paracostibite CoSbS(001) slab, spin polarization neglected by r²SCAN+rVV10 → E_surf 1.04 J/m^2
AgZnGaTe3(011) slab [#20] by r2SCAN → E_surf 0.29 J/m^2
Zr2NbGe2(211) slab [#127] by r2SCAN → E_surf 1.92 J/m^2
Ni4Be3Ge(113) slab [#123], spin polarization neglected by r²SCAN+rVV10 → E_surf 2.23 J/m^2
MnCo3Ge2(10-12) slab [#164] by r2SCAN → E_surf 1.83 J/m^2
hexagonal Rb3Bi(10-11) slab by r²SCAN+rVV10 → E_surf 0.25 J/m^2
Zr5N2 [C2/c], (21-1) surface by r²SCAN+rVV10 → E_surf 2.27 J/m^2
NiCu4Al5 [C2/m], (10-1) surface, no spin by r2SCAN → E_surf 1.55 J/m^2
Sc2PdAl [Fm-3m], (111) surface by r2SCAN → E_surf 1.35 J/m^2
Y2Ni4Ga3(131) slab [#64], spin polarization neglected by r2SCAN → E_surf 1.52 J/m^2
HgInAlSe4(110) slab [#82] by r²SCAN+rVV10 (remark: may be polar) → E_surf 0.63 J/m^2
HfZr2O(021) slab [#15] by r2SCAN → E_surf 1.86 J/m^2